compound & system & theory & remark & equilibrium charge state for EF = E_VBM of a-Si3N4 [e] & most stable charge state when EF lies at the CBM of a-Si3N4 [e] \\
\hline
N dangling bond (backed by two Si) with Se in place of the N near the interface of SiO2 on Si3N4 & 4.4 Å from interface 1 on the amorphous Si3N4 side & TASK & one site in one model; shallow levels aren't counted & 1 & 0.00 \\
interstitial H near the interface of amorphous Al2O3 on amorphous Si3N4 & 4.6 Å into the amorphous Al2O3 from interface 1, bonded to 1 O at charge +1, bonded to 1 Al at charge -1 & HISS & one site in one model; shallow levels aren't counted; its depth differs with its charge & 1 & -1 \\